orthorhombic lanthanum magnesium boride (LaMgB) (space group Cmcm, orthorhombic) by DFT-r2SCAN => bare Drude plasma energy 4.55 eV, unscreened plasma energy (minimum over polarisation directions) 3.09 eV, lowest plasmon excitation energy 8.72 eV, quasi-static Q<sub>LSPR</sub> (−ε<sub>1</sub>/ε<sub>2</sub>) at 633 nm 0.56, solar absorptivity of the opaque material 36 %, luminous transmittance T<sub>lum</sub> for a 10 nm thin film 31 %
YGa2Sb (space group P4/mmm) by DFT-r2SCAN => absorption cross section per unit volume of a small sphere in water from 400 to 700 nm 11 μm²/μm³, absorption cross section per unit volume of a small sphere in water from 700 to 1350 nm 2.7 μm²/μm³
trigonal intermetallic Ti<sub>3</sub>NbGa<sub>2</sub> (space group P-3m1, trigonal) by DFT-r2SCAN => Curie-Weiss temperature θ<sub>CW</sub> 53 K
monoclinic calcium silver antimonide (Ca<sub>2</sub>AgSb<sub>2</sub>) (space group C2/m, monoclinic) by r²SCAN+rVV10 => density of states at the Fermi level with spin-orbit coupling 0.09 per eV per atom